DFT results

cubic ordered Cs0.5K0.5MoF3 (F-43m) by r2SCAN+U (remark: the magnetic order is undecided) -> magnetization M 0.20 Bohr magnetons per atom
cubic SrPdGe (P2_13) by DFT (PBE) -> average volume per atom 24.9 Å3/atom